lithium tin arsenide (LiSnAs) (space group R-3m, rhombohedral) (ε_biax = -3% in the (10-10) plane) was studied in DFT (PBEsol), where its volume equals 20.9 Å³/atom.
tantalum nickel silicide (TaNi2Si2) (space group Fmmm, orthorhombic) was studied in HSEsol, where its volume equals 12.3 Å³/atom.